DFT results

compound & case & theory & remark & thermochemical threshold at 0 K [eV] \\
\hline
electron-impact dissociative attachment of MnOCl gas forming MnO and Cl⁻ & - & ωB97M-V//ωB97X-D3(BJ) & not checked against measurements; spin-contaminated & 0.29 \\
electron-impact dissociative attachment of GeF(OH)$_{3}$ gas forming Ge(OH)$_{3}$ and F⁻ & - & PBE0-D3(BJ)//ωB97X-D3(BJ) & not checked against measurements & 2.07 \\
gas-phase dissociative electron attachment e⁻ + GeH3(OiPr) → GeH2(OiPr) + H⁻ & - & r2SCAN-D4//ωB97X-D3(BJ) & not checked against measurements & 2.66 \\
Br-loss channel forming Co(CO)$_{3}$⁻ in DEA to gaseous CoBr(CO)$_{3}$ & - & PBE0-D3(BJ)//ωB97X-D3(BJ) & not checked against measurements; the double hybrid and the other functionals disagree; a ground state's spin is unsure & 1.44 \\
gas-phase ion-pair formation e⁻ + CMe2 → CMe⁺ + CH3⁻ + e⁻ & - & ωB97M-V//ωB97X-D3(BJ) & not checked against measurements; a ground state's spin is unsure & 11.86 \\
gas-phase reaction e + LaOF → LaF + O⁺ + 2e & - & ωB97M-V//ωB97X-D3(BJ) & not checked against measurements; spin-contaminated & 21.05 \\
dissociative (e,2e) ionization of gas-phase Hf(CF$_{3}$)Cl$_{3}$ to CF$_{3}$⁺ and neutral HfCl$_{3}$ & - & r2SCAN-D4//ωB97X-D3(BJ) & not checked against measurements & 12.10 \\
gas-phase ion-pair formation e⁻ + AlCl2(StBu) → AlCl(StBu)⁺ (rearranged) + Cl⁻ + e⁻ & - & B2GP-PLYP-D3(BJ)//ωB97X-D3(BJ) & not checked against measurements & 8.07 \\
gas-phase dissociative electron attachment e⁻ + GaHMe → GaH + CH3⁻ & - & ωB97M-V//ωB97X-D3(BJ) & not checked against measurements & 1.38 \\
the gas-phase dissociative electron attachment e⁻ + ZnMe2(NHMe2) → ZnMe(NHMe2) + CH3⁻ & - & r2SCAN-D4//ωB97X-D3(BJ) & not checked against measurements & 3.07 \\
the gas-phase dissociative electron attachment e⁻ + CuCl(NH3) → CuCl⁻ + NH3 & - & PBE0-D3(BJ)//ωB97X-D3(BJ) & not checked against measurements & 0.39 \\
process CH$_{3}$CHF$_{2}$(g) + e⁻ → CHF$_{2}$CH$_{2}$⁺(g, rearranged) + H(g) + 2e⁻ & parent molecule: 1,1-difluoroethane & r2SCAN-D4//ωB97X-D3(BJ) & - & 11.81 \\